formula  symmetry  case  theory  result  measured
wurtzite ZnTe  P6$_3$mc  -  DFT-PBE  elastic constant C33 86.99 GPa; elastic constant C44 18.30 GPa; Poisson's ratio (Hill average) 0.282; longitudinal speed of sound in a polycrystal 3.647 km/s; transverse speed of sound in a polycrystal 2.011 km/s; elastic Debye temperature 215.8 K  ZnTe (F-43m): Poisson's ratio = 0.31, longitudinal speed of sound = 3.8 km/s (298 K), Debye temperature = 223 K
InGaN2  P3m1  -  DFT (LDA)  elastic constant C33 327.8 GPa; elastic constant C44 62.42 GPa; Poisson's ratio (Hill average) 0.302; Vickers hardness (empirical estimate) 11.25 GPa; longitudinal speed of sound in a polycrystal 6.271 km/s; transverse speed of sound in a polycrystal 3.340 km/s  -
Ba3BPO3  P63/mmc  -  r²SCAN+rVV10  elastic constant C33 60.77 GPa; elastic constant C44 24.93 GPa; Poisson's ratio (Hill average) 0.247; longitudinal speed of sound in a polycrystal 4.417 km/s; transverse speed of sound in a polycrystal 2.558 km/s; elastic Debye temperature 301.5 K  -
CdZnSe$_2$  P$\bar{4}$m2  -  DFT-PBEsol  elastic constant C33 78.18 GPa; elastic constant C44 28.76 GPa; Poisson's ratio (Hill average) 0.342; longitudinal speed of sound in a polycrystal 3.945 km/s; transverse speed of sound in a polycrystal 1.933 km/s; elastic Debye temperature 220.5 K  -
ZrS$_2$  P$\bar{3}$m1  -  PBE+D3(BJ)  elastic constant C33 45.66 GPa; elastic constant C44 12.50 GPa; Poisson's ratio (Hill average) 0.214  -
ScGaO$_3$  R32  -  DFT-PBE  elastic constant C33 271.3 GPa; elastic constant C44 69.04 GPa; Poisson's ratio (Hill average) 0.315; longitudinal speed of sound in a polycrystal 7.653 km/s; transverse speed of sound in a polycrystal 3.979 km/s; elastic Debye temperature 595.0 K  -
Na$_3$Sb  P6$_3$/mmc  on the lattice of Na3As  DFT-PBEsol  elastic constant C33 77.77 GPa; elastic constant C44 10.86 GPa; Poisson's ratio (Hill average) 0.292; longitudinal speed of sound in a polycrystal 4.407 km/s; transverse speed of sound in a polycrystal 2.388 km/s; elastic Debye temperature 272.1 K  -
TiSF$_2$  P4/mmm  -  AM05  elastic constant C33 286.0 GPa; elastic constant C44 33.69 GPa; Poisson's ratio (Hill average) 0.277; longitudinal speed of sound in a polycrystal 7.721 km/s; transverse speed of sound in a polycrystal 4.290 km/s; elastic Debye temperature 547.3 K  -
ScIrSi$_3$  I4mm  -  DFT-PBE  elastic constant C33 242.8 GPa; elastic constant C44 35.16 GPa; Poisson's ratio (Hill average) 0.363; longitudinal speed of sound in a polycrystal 5.304 km/s; transverse speed of sound in a polycrystal 2.459 km/s; elastic Debye temperature 324.3 K  -
2H-GaAs  -  -  DFT-PBEsol  elastic constant C33 155.2 GPa; elastic constant C44 34.45 GPa; Poisson's ratio (Hill average) 0.246; Vickers hardness (empirical estimate) 6.452 GPa; longitudinal speed of sound in a polycrystal 4.891 km/s; transverse speed of sound in a polycrystal 2.839 km/s  GaAs (F-43m): Poisson's ratio = 0.23, longitudinal speed of sound = 5.24 km/s, transverse speed of sound = 3.35 km/s (single crystal, 300 K, piezoelectrically active shear mode); GaAs (phase not stated): Knoop hardness = 750 kgf/mm² (single crystal, 25 g indentation load)
La$_2$Rh$_2$Li  P4/mbm  -  RPBE  elastic constant C33 99.97 GPa; elastic constant C44 17.48 GPa; Poisson's ratio (Hill average) 0.381; longitudinal speed of sound in a polycrystal 3.469 km/s; transverse speed of sound in a polycrystal 1.521 km/s; elastic Debye temperature 177.4 K  -
WZrSe4  P-6m2  -  GFN1-xTB (tight binding)  elastic constant C33 71.81 GPa; elastic constant C44 5.87 GPa; Poisson's ratio (Hill average) 0.325  -